Pd<sub>2</sub>Si<sub>2</sub>Th (space group I4/mmm) was studied in r²SCAN, where its mean E<sub>vac</sub> for a set of vacancies equals 1.80 eV. Within r²SCAN, Al<sub>5</sub>Ni<sub>3</sub>Zr<sub>2</sub> (space group Cmc2<sub>1</sub>) is found to have a mean E<sub>vac</sub> for a set of vacancies of 1.86 eV. Within r²SCAN, CaSi<sub>2</sub> (space group I4<sub>1</sub>/amd) is found to have a mean E<sub>vac</sub> for a set of vacancies of 0.86 eV. Ag<sub>3</sub>CuIn (space group Pnma) was studied in r²SCAN, where its mean E<sub>vac</sub> for a set of vacancies equals 0.59 eV. FeZn<sub>2</sub> (space group Cmcm) was studied in r²SCAN, where its mean E<sub>vac</sub> for a set of vacancies equals 0.79 eV. Within r²SCAN, AlHoTc (space group Imma) is found to have a mean E<sub>vac</sub> for a set of vacancies of 2.21 eV. Within r²SCAN, IrLa<sub>3</sub>Si<sub>2</sub> (space group Pnma) is found to have a mean E<sub>vac</sub> for a set of vacancies of 1.85 eV. CoMn<sub>3</sub>Nb<sub>2</sub> (space group P6<sub>3</sub>/mmc) was studied in r²SCAN, where its mean E<sub>vac</sub> for a set of vacancies equals 2.64 eV. Within r²SCAN, G-phase Nb<sub>6</sub>Ni<sub>16</sub>Si<sub>7</sub> is found to have a mean E<sub>vac</sub> for a set of vacancies of 1.68 eV. Al<sub>6</sub>LuMn<sub>6</sub> (space group Imm2) was studied in r²SCAN, where its mean E<sub>vac</sub> for a set of vacancies equals 1.94 eV. Within r²SCAN, γ′-AlNi<sub>3</sub> is found to have a mean E<sub>vac</sub> for a set of vacancies of 1.90 eV. Within r²SCAN, Ag<sub>2</sub>MgSr<sub>2</sub> (space group C2/c) is found to have a mean E<sub>vac</sub> for a set of vacancies of 1.02 eV.